Simulation summary

Crystal  Case  Method  Remark  Result
methylated a-SiO2 representing SiOCH, with surface densities of 2.8 nm⁻² for Si-CH3 and 1.4 nm⁻² for OH  reaction OH* + imidazole → N2C3H3* + H2O, supercell area 1.45 nm², p_gas = 10 Pa  transition-state theory on ωB97M-V//r2SCAN+rVV10  r2SCAN+rVV10 missed its lab check on sticking probabilities; one patch of a glass that a learned potential made; the slab may have a lower form  Arrhenius activation energy of the reaction from the adsorbed state (250 °C) 2.34 eV; log10 of the rate constant of the reaction from the adsorbed state in s⁻¹ (250 °C) -9.7; log10 of the reverse rate constant in s⁻¹ (250 °C) -2.1; log10 of the reaction probability per collision (250 °C) -17.9
W(110) (clean surface)  reaction HfCp(NMe2)3 → C11H22HfN3* + H* (by C-H scission; HfCp(NMe2)3 = (cyclopentadienyl)tris(dimethylamido)hafnium) at a full inhibitor layer of ethanol (bound by EtOH → C2H5O* + ½ H2; 6.7 per nm²), less one molecule per cell,, supercell area 1.48 nm², p_gas = 10 Pa  transition-state theory on optB88-vdW//r2SCAN+rVV10  not checked against measurements; its electronic state is in doubt; the inhibitors move aside, over an unknown barrier; the reference layer relaxed to a lower form; with estimated vibrations  Arrhenius activation energy of the reaction from the adsorbed state (250 °C) 2.31 eV; log10 of the rate constant of the reaction from the adsorbed state in s⁻¹ (250 °C) -14.1
amorphous Si3N4 with 4.3 NH2 and 4.3 NH per nm²  reaction [C4H10O3Si]H* + Hf(NMe2)4 → [C4H10O3Si]Hf(NMe2)3* + HNMe2 (Hf(NMe2)4 = tetrakis(dimethylamido)hafnium) at a full inhibitor layer of butyltrihydroxysilane (bound by Si(nBu)(OH)3 + NH2* → SiC4H11O3* + NH3; 3.4 per nm²), less one molecule per cell,, 1.16 nm² cell, gas at 10 Pa  transition-state theory on ωB97M-V//r2SCAN+rVV10  not checked against measurements; an unconfirmed saddle; its edge-sharing tetrahedra may be unusually reactive; one patch of a glass that a learned potential made; the reference layer relaxed to a lower form; the slab has a lower form; with estimated vibrations  Arrhenius activation energy of the reaction from the adsorbed state (250 °C) 0.09 eV; log10 of the rate constant of the reaction from the adsorbed state in s⁻¹ (250 °C) 8.6; log10 of the reverse rate constant in s⁻¹ (250 °C) 5.8; log10 of the reaction probability per collision (250 °C) 0.0
a-HfO2 with a surface OH coverage of 6.7 per nm²  reaction C3H9OSi* + H2O → C3H10OSi + OH* at a full inhibitor layer of chlorotrimethylsilane (bound by SiMe3Cl + H* → SiC3H9* + HCl; 2.5 per nm²), supercell area 1.19 nm², p_gas = 10 Pa  transition-state theory on r2SCAN+rVV10  this method missed its lab check on layers' densities and losses; one patch of a glass that a learned potential made  Arrhenius activation energy of the reaction from the adsorbed state (250 °C) 0.97 eV; log10 of the prefactor of the reaction from the adsorbed state in s⁻¹ (250 °C) 12.4; log10 of the rate constant of the reaction from the adsorbed state in s⁻¹ (250 °C) 3.0; log10 of the reverse rate constant in s⁻¹ (250 °C) 9.5; Arrhenius activation energy of desorption of the gaseous product (250 °C) 0.55 eV; log10 of the prefactor of desorption of the gaseous product in s⁻¹ (250 °C) 17.2